First-principles data

Task: estimate the AM05 result for MnFe2Pt3Ni6 (Pmm2) (+3.6% (100) biaxial strain).
Answer: magnetic moment per atom 1.18 μ_B/atom

Task: estimate the r2SCAN result for VSi5C6 (P3m1) (FM state).
Answer: magnetic moment per atom 0.08 μ_B/atom

Task: estimate the TPSS result for Mn5S8 (C2/m).
Answer: magnetic moment per atom 0.15 μ_B/atom

Q: What does LDA give for W4CoNi (R-3m)?
A: The magnetic moment per atom is 0.00 μ_B/atom.

Task: estimate the PBE result for ZnNiSi2O6 (C2/c).
Answer: magnetic moment per atom 0.20 μ_B/atom

Task: estimate the r2SCAN result for L12 Ni3Fe (-1.5% (001) biaxial strain).
Answer: magnetic moment per atom 1.31 μ_B/atom
In the lab, unstrained Ni3Fe (Cu3Au type, Pm-3m) shows a saturation moment per atom of 1.2 μB (ordered, approximate).

Task: estimate the PBE+U result for NaMnNbO4 (P4322).
Answer: magnetic moment per atom 0.00 μ_B/atom

Task: estimate the PBEsol result for CuSn3O4 (P4/mmm) (in the CdSn3O4 lattice).
Answer: magnetic moment per atom 0.00 μ_B/atom

Task: estimate the PBEsol result for LaFeIn2 (Cmmm).
Answer: magnetic moment per atom 0.51 μ_B/atom

Task: estimate the r2SCAN result for zirconium cobalt hydride (ZrCoH3) (Cmcm) (FM state).
Answer: magnetic moment per atom 0.28 μ_B/atom

Task: estimate the PBEsol result for TaCoW2 (F-43m) (remark: not the ground state).
Answer: magnetic moment per atom 0.39 μ_B/atom

Q: What does PBE+U give for Gd2PdGa8Al4 (P4/nbm)?
A: The magnetic moment per atom is 0.00 μ_B/atom.